DFT results

formula & space group & case & theory & remark & result \\
\hline
half-Heusler MgPtSn & - & - & r2SCAN & - & ratio of the two largest principal plasma energies (smaller/larger) 1; ⟨ε$_2$^inter⟩ (λ = 800–2500 nm) 21.0; mean absorption cross section per unit volume of a small sphere in water at wavelengths from 700 to 1350 nm 2.1 μm² per μm³; mean absorption cross section per unit volume of a small sphere in water at wavelengths from 400 to 700 nm 42.2 μm² per μm³ \\
LiGaGe & P6$_3$mc, #186 & - & r2SCAN & only rough, in a semimetal & ratio of the two largest principal plasma energies (smaller/larger) 0.77 \\
half-Heusler MgPtSb & - & - & r2SCAN & - & ratio of the two largest principal plasma energies (smaller/larger) 1; color coordinate difference a* − b* 40 \\
half-Heusler MgAuSn & - & - & r2SCAN & - & ratio of the two largest principal plasma energies (smaller/larger) 1 \\
Hg$_4$TaCl$_6$ & Ama2, #40 & - & r2SCAN+rVV10 & - & ratio of the two largest principal plasma energies (smaller/larger) 0.64 \\
Cu$_3$Te$_2$Se & Pmm2, #25 & - & r2SCAN+rVV10 & - & ratio of the two largest principal plasma energies (smaller/larger) 0.82 \\
Li6AlSn & P4/mmm & - & r2SCAN & - & ratio of the two largest principal plasma energies (smaller/larger) 1 \\
TiW$_2$B$_4$ & Immm, #71 & wavelength: 633, thickness: 10 & PBEsol & - & ratio of the two largest principal plasma energies (smaller/larger) 1; 633 nm reflectivity 57 %; plasmonic figure of merit −ε′/ε″ at 633 nm 0.20; color coordinate L* 78; CIELAB a* 2; b* value 4 \\
LiMg$_4$Au$_5$Ge$_5$ & Imm2, #44 & - & r2SCAN & - & ratio of the two largest principal plasma energies (smaller/larger) 0.95 \\
Hg$_4$NbCl$_6$ & P-31m, #162 & - & r2SCAN+rVV10 & - & ratio of the two largest principal plasma energies (smaller/larger) 1 \\
Hf$_4$CN$_3$ & Pm-3m, #221 & - & r2SCAN & - & ratio of the two largest principal plasma energies (smaller/larger) 1 \\
barium bismuth oxide (BaBiO$_3$) & Pm-3m, #221 & - & r2SCAN & - & ratio of the two largest principal plasma energies (smaller/larger) 1; ⟨ε$_2$^inter⟩ (λ = 800–2500 nm) 0.0; mean absorption cross section per unit volume of a small sphere in water at wavelengths from 700 to 1350 nm 40.8 μm² per μm³; mean absorption cross section per unit volume of a small sphere in water at wavelengths from 400 to 700 nm 4.3 μm² per μm³ \\
Li2PbBi & Fm-3m & - & r2SCAN & - & ratio of the two largest principal plasma energies (smaller/larger) 1 \\
Na$_4$BaTe$_2$ & R-3m, #166 & - & r2SCAN+rVV10 & - & ratio of the two largest principal plasma energies (smaller/larger) 1 \\
B2 MgTl & Pm-3m & - & r2SCAN+rVV10 & - & ratio of the two largest principal plasma energies (smaller/larger) 1 \\
KHg$_2$ & Imma, #74 & - & r2SCAN & - & ratio of the two largest principal plasma energies (smaller/larger) 0.94 \\
Ti$_2$Mo$_3$S$_{10}$ & P3m1, #156 & - & r2SCAN & only rough, in a semimetal & ratio of the two largest principal plasma energies (smaller/larger) 1 \\
ScN$_6$ & P6$_3$/m, #176 & - & r2SCAN & - & ratio of the two largest principal plasma energies (smaller/larger) 0.60 \\
Na$_3$Sn$_2$Bi & P4/mmm, #123 & - & r2SCAN+rVV10 & - & ratio of the two largest principal plasma energies (smaller/larger) 1 \\
Pd$_2$InAl & Fm-3m, #225 & - & r2SCAN & - & ratio of the two largest principal plasma energies (smaller/larger) 1 \\
half-Heusler MgPdSb & F-43m & - & r2SCAN & - & ratio of the two largest principal plasma energies (smaller/larger) 1; color coordinate difference a* − b* 68 \\
KBa$_3$Bi$_4$O$_{12}$ & Pmm2, #25 & - & r2SCAN & - & ratio of the two largest principal plasma energies (smaller/larger) 0.99; ⟨ε$_2$^inter⟩ (λ = 800–2500 nm) 1.0; mean absorption cross section per unit volume of a small sphere in water at wavelengths from 700 to 1350 nm 37.6 μm² per μm³; mean absorption cross section per unit volume of a small sphere in water at wavelengths from 400 to 700 nm 8.0 μm² per μm³ \\
CaMoO$_3$ & Pnma, #62 & - & r2SCAN & - & ratio of the two largest principal plasma energies (smaller/larger) 0.17; ⟨ε$_2$^inter⟩ (λ = 800–2500 nm) 4.6; mean absorption cross section per unit volume of a small sphere in water at wavelengths from 700 to 1350 nm 15.3 μm² per μm³; mean absorption cross section per unit volume of a small sphere in water at wavelengths from 400 to 700 nm 20.2 μm² per μm³ \\
NaPtB & P-6m2 & - & r2SCAN & - & ratio of the two largest principal plasma energies (smaller/larger) 1; color coordinate difference a* − b* 53 \\
SrAs$_2$ & P2$_1$/m, #11 & - & r2SCAN+rVV10 & only rough, in a semimetal & ratio of the two largest principal plasma energies (smaller/larger) 0.72 \\
Li$_{15}$Cu$_8$Al$_6$ & R-3m, #166 & - & r2SCAN & - & ratio of the two largest principal plasma energies (smaller/larger) 1; color coordinate difference a* − b* -21 \\
Ca2PdGe3 & P6/mmm & - & r2SCAN & - & ratio of the two largest principal plasma energies (smaller/larger) 0.75; ⟨ε$_2$^inter⟩ (λ = 800–2500 nm) 14.5; mean absorption cross section per unit volume of a small sphere in water at wavelengths from 700 to 1350 nm 10.4 μm² per μm³; mean absorption cross section per unit volume of a small sphere in water at wavelengths from 400 to 700 nm 10.5 μm² per μm³ \\
LuHfN2 & R-3m & - & r2SCAN & - & ratio of the two largest principal plasma energies (smaller/larger) 0.97 \\
RaAc$_2$Te$_3$S$_3$ & C2/m, #12 & - & r2SCAN+rVV10 & - & ratio of the two largest principal plasma energies (smaller/larger) 0.98 \\
WBeB & P6$_3$/mmc, #194 & wavelength: 633, thickness: 10 & PBEsol & - & ratio of the two largest principal plasma energies (smaller/larger) 0.92; 633 nm reflectivity 60 %; plasmonic figure of merit −ε′/ε″ at 633 nm 0.08; color coordinate L* 81; CIELAB a* -4; b* value 12 \\
NaHfS2 & R-3m & - & r2SCAN & - & ratio of the two largest principal plasma energies (smaller/larger) 1; ⟨ε$_2$^inter⟩ (λ = 800–2500 nm) 0.2; mean absorption cross section per unit volume of a small sphere in water at wavelengths from 700 to 1350 nm 27.6 μm² per μm³; mean absorption cross section per unit volume of a small sphere in water at wavelengths from 400 to 700 nm 4.4 μm² per μm³ \\
Na$_2$Ca$_2$Ta$_3$O$_{10}$ & I4/mmm, #139 & - & r2SCAN+rVV10 & - & ratio of the two largest principal plasma energies (smaller/larger) 1 \\